InNbS2 in No. 187; r²SCAN; number of 5s electrons per indium atom in filled states: 1.5; normalized first moment of the occupied In 5s projected density of states about E_F: -4.28 eV; number of 5p electrons per indium atom in filled states: 1.3; number of 4d electrons per niobium atom in filled states: 4.2; number of 3p electrons per sulfur atom in filled states: 4.4; normalized first moment of the occupied S 3p projected density of states about E_F: -3.97 eV
CrHfSe4 in C2/m; HSE; theoretical band gap E_g: 0.0 eV
Ca2CuAu3Sn4 in P-4m2; r²SCAN; resistivity × MFP, worst axis: 17.4 ×10⁻¹⁶ Ω m²
K5H3Br2 in No. 12; r²SCAN+rVV10; ΔH_f: -1.0 eV per atom
Pd5In2Al in No. 55; r²SCAN; ΔH_f: -0.7 eV per atom
Y2HfIr4Ga3 in No. 115; r²SCAN; mean Bader basin volume V_Bader of Y: 15.4 Å3; mean Bader basin volume V_Bader of Hf: 14.3 Å3; mean Bader basin volume V_Bader of Ir: 25.0 Å3; mean Bader basin volume V_Bader of Ga: 14.1 Å3
C8H4Cl2S8 in No. 12; r²SCAN+rVV10; real part ε_1 of the complex permittivity for 633 nm light: 3.3; imaginary part of the relative permittivity at 633 nm: 0.77
Ba2PdCu3 in No. 69; r²SCAN; number of 5p electrons per barium atom in filled states: 6.0; normalized first moment of the occupied Ba 5p projected density of states about E_F: -13.67 eV; number of 4d electrons per palladium atom in filled states: 9.7; normalized first moment of the occupied Pd 4d projected density of states about E_F: -2.64 eV; number of 3d electrons per copper atom in filled states: 9.9; normalized first moment of the occupied Cu 3d projected density of states about E_F: -2.69 eV
Fr2KGaCl6 in No. 225; r²SCAN+rVV10; energy spacing of the two uppermost valence bands: 0.00 eV
SrPdIn3 in No. 107; r²SCAN; imaginary dielectric function ε_2 (interband only) at 0.5 eV: 33; imaginary dielectric function ε_2 (interband only) at 0.75 eV: 32; imaginary dielectric function ε_2 (interband only) at 1 eV: 30; imaginary dielectric function ε_2 (interband only) at 1.25 eV: 29; imaginary dielectric function ε_2 (interband only) at 1.5 eV: 26; imaginary dielectric function ε_2 (interband only) at 2 eV: 9.9
Fr2KNbTe4 in No. 121; r²SCAN+rVV10 (remark: elastically unstable); calculated density: 4.99 g/cc
C26H32N2O13 in No. 5; r²SCAN+rVV10; number of 2p electrons per carbon atom in filled states: 2.6; occupied C 2p band centre relative to the VBM: -5.47 eV; number of 1s electrons per hydrogen atom in filled states: 0.6; occupied H 1s band centre relative to the VBM: -5.99 eV; number of 2p electrons per oxygen atom in filled states: 4.5; occupied O 2p band centre relative to the VBM: -4.38 eV